Calculated properties

## Al3O6V in P-1, (1 1 -1) surface
r2SCAN+U results
valence band maximum below the vacuum level: 4.9 eV

## Cu7GaLa6O14 in R-3
r2SCANh results
mass per unit volume: 5.54 g cm⁻³
decomposition energy (negative if stable): 76 meV per atom

## MgNiO6Y2 in P21/c
r²SCAN results
mass per unit volume: 5.56 g cm⁻³
decomposition energy (negative if stable): -15 meV per atom
E_coh: 6.01 eV/atom

## GaGe4InN8Na2 in P1
r2SCAN+rVV10 results
ΔH_f: -0.4 eV/atom

## LiAuO2 in C2/m, (10-1) surface
r²SCAN results
valence band maximum below the vacuum level: 6.2 eV

## Ge11Sc16Te in P-4, compare: mixture
LDA results
V_LDA: 19.06 Å^3/atom
E_f (LDA): -0.935 eV/atom
largest magnetic moment on any atom from DFT-LDA: 0.00 μB

## In3W2Se7 in P-6
vdW-DF3-opt2 results
mass per unit volume: 6.86 g cm⁻³
decomposition energy (negative if stable): 32 meV per atom

## N3W2 in Cm
r²SCAN results
mass per unit volume: 12.52 g cm⁻³
decomposition energy (negative if stable): -112 meV per atom
E_coh: 6.62 eV/atom
D(E_F): 0.02 per eV per atom

## Ag3S8V4 in Cm
r²SCAN results
mass per unit volume: 4.65 g cm⁻³
decomposition energy (negative if stable): 5 meV per atom
E_coh: 4.26 eV/atom

## Al4Ni5Sb2 in P-3m1
r²SCAN results
mass per unit volume: 6.24 g cm⁻³
decomposition energy (negative if stable): 41 meV per atom
E_coh: 4.38 eV/atom
D(E_F): 0.45 per eV per atom

## Sc4Ti4WRu6Ir in Fm-3m, (311) surface
PBEsol results
γ_surf: 2.5 J m⁻²

## K4Sn2GeSi in I-4
r²SCAN results
ΔH_f: -0.3 eV/atom

## BeGeLa2O6 in Fm-3m
r²SCAN results
magnetic moment per atom: 0.0 Bohr magnetons per atom

## Mg2Be3(PO4)3(OH)·6H2O in P63
r²SCAN results
ΔH_f: -2.0 eV/atom

## AgAsLi2 in Cmcm
r2SCAN+rVV10 results
G: 17 GPa
modulus of elasticity: 45 GPa

## CuMoO4-III in P-1
r2SCAN+U results
mass per unit volume: 5.56 g cm⁻³
decomposition energy (negative if stable): -9 meV per atom